Calculated properties

formula; space group; case; theory; remark; result
double perovskite Ba2ScSbO6; -; v_Sb; r²SCAN with HSE06 band edges; further charges may be stable; "zero-phonon transition energy for electron capture by the q = -1 defect 3.11 eV; reorganization energy for electron capture by the q = -1 defect 3.01 eV; mean phonon energy ħω for electron capture at q = -1 44 meV; lower bound on the Huang–Rhys factor S for electron capture in charge state -1 69.1; classical energy barrier to non-radiative electron capture by the defect in charge state -1 0.00 eV"
boron nitride; P63/mmc; v_N; r²SCAN+rVV10 with HSE06 band edges; "The perfect crystal gains by a distortion that a defect or a carrier set off in another calculation, so it is probably unstable at 0 K, and these numbers are for the undistorted form; From another starting structure this defect rearranged the whole cell, so a lower form exists, its energies are upper limits, and its levels may be wrong"; FWHM at 300 K of the luminescence from hole capture by a centre of charge 0 0.60 eV
Zr5Ti7O24; Pc; Cl_O, Wyck. 2a, frac. coords. 0.28 0.18 0.07, most defect-favoring growth limit; r²SCAN with HSE06 band edges; further charges may be stable; energy of defect formation with the Fermi level at the gap centre 1.01 eV
ilmenite zinc metastannate; -; Ni_Sn, at the chemical potential limit most favorable to the defect; r²SCAN with HSE06 band edges; further charges may be stable; energy of defect formation with the Fermi level at the gap centre 1.11 eV
Sr3Al2P4; C2/c; Al_i, at the chemical potential limit most favorable to the defect; r²SCAN with HSE06 band edges; -; energy of defect formation with the Fermi level at the gap centre 1.99 eV
Bi2O2(TeO3); Aem2; Bi vacancy, site 4c at 0.38 0.25 0.48, in the growth that favours it most; r²SCAN+rVV10 with HSE06 band edges; further charges may be stable; energy of defect formation with the Fermi level at the gap centre 3.59 eV
RbVO2(SeO4)·3H2O; P21; (001) face, O termination above H, from the bulk band edges; r2SCAN meta-GGA; -; VBM depth below vacuum 7.5 eV
Sm9Ga4; I4/m; (110) face, a half-occupied layer of Ga termination above Sm and Sm; r2SCAN meta-GGA; -; work function Φ 3.1 eV